Task: estimate the r²SCAN+rVV10 result for Sn3Si3C4Ge2 [Cm, monoclinic].
Answer: density of states within about 0.4 eV of the Fermi level 0.122 states/eV per atom

Task: estimate the DFT (PBEsol) result for scandium on the tantalum site in Co4FeTa [F-43m, cubic] (1 of 4 replaced).
Answer: density of states within about 0.4 eV of the Fermi level 1.239 states/eV per atom, spin polarisation near the Fermi level -54.88 %, net spin moment of the cell 27.37 μB and largest spin moment on one atom 2.679 μB

Q: What does HISS give for ordered La4As2.5P0.5 [I-4, tetragonal]?
A: The density of states within about 0.4 eV of the Fermi level is 0.743 states/eV per atom.

Task: estimate the DFT (PBEsol) result for neutral antisite copper on the indium sublattice in In3CuRh2La3 [P31m, trigonal] (27-site supercell).
Answer: density of states within about 0.4 eV of the Fermi level 0.666 states/eV per atom

Task: estimate the HSE06 hybrid DFT result for a neutral titanium vacancy (next to 4 Ti and 12 Zn) in ordered Zr0.25Ti0.75Zn2 [P3m1, trigonal] (36-site supercell).
Answer: density of states within about 0.4 eV of the Fermi level 0.353 states/eV per atom, spin polarisation near the Fermi level -5.67 %, net spin moment of the cell 14.9 μB and largest spin moment on one atom 1.579 μB

Task: estimate the BEEF-vdW result for AlRu2Nb [Fm-3m, cubic].
Answer: density of states within about 0.4 eV of the Fermi level 0.121 states/eV per atom

Q: What does HSE06 hybrid DFT give for aluminum on the gallium site (site 2 of 3) in Ga4Pd3IrY2 [P-4m2, tetragonal] (1 of 12 replaced)?
A: The density of states within about 0.4 eV of the Fermi level is 0.442 states/eV per atom.

Q: What does DFT-LDA give for platinum on the palladium site in In5PdZr [P4/mmm, tetragonal] (1 of 4 replaced)?
A: The density of states within about 0.4 eV of the Fermi level is 0.496 states/eV per atom.

Task: estimate the DFT-LDA result for Pd4PtZr [F-43m, cubic].
Answer: density of states within about 0.4 eV of the Fermi level 0.647 states/eV per atom

Task: estimate the r2SCAN meta-GGA result for Pt2Si3 [P63/mmc, hexagonal].
Answer: density of states within about 0.4 eV of the Fermi level 0.248 states/eV per atom

Q: What does r²SCAN+SOC give for tellurium on the arsenic site in In4N2AsSb [Pmm2, orthorhombic] (1 of 4 replaced)?
A: The density of states within about 0.4 eV of the Fermi level is 0.212 states/eV per atom.

Task: estimate the WC result for phosphorus on the nitrogen site in MnSr3N3 [P63/m, hexagonal] (1 of 12 replaced).
Answer: density of states within about 0.4 eV of the Fermi level 0.452 states/eV per atom, spin polarisation near the Fermi level 52.59 %, net spin moment of the cell 5.295 μB and largest spin moment on one atom 1.612 μB

Task: estimate the DFT (PBEsol) result for lead on the aluminum site in AlGaCu2Sc4 [R-3m, rhombohedral] (1 of 4 replaced).
Answer: density of states within about 0.4 eV of the Fermi level 0.736 states/eV per atom

Q: What does MN15-L give for lead on the indium site in In2Y6O [Fm-3m, cubic] (1 of 8 replaced)?
A: The density of states within about 0.4 eV of the Fermi level is 0.949 states/eV per atom.

Task: estimate the HSEsol result for Ba2Ag3InAl4 [P-4m2].
Answer: density of states within about 0.4 eV of the Fermi level 0.475 states/eV per atom

Task: estimate the DFT (PBEsol) result for arsenic on the selenium site in ZrVS2Se2 [P-3m1, trigonal] (25% As substitution).
Answer: density of states within about 0.4 eV of the Fermi level 0.477 states/eV per atom, spin polarisation near the Fermi level 26.05 %, net spin moment of the cell 1.032 μB and largest spin moment on one atom 1.080 μB